DFT results

MnNi3CuIn (R3m, rhombohedral) by r²SCAN => calculated energy band gap 0.00 eV
La3HgN (Pm-3m) by r²SCAN => calculated energy band gap 0.00 eV
RbKHgS2 (P4/nmm) by HSE => calculated energy band gap 3.04 eV
HfTi2O6 (P-31m) by r2SCANh => calculated energy band gap 4.01 eV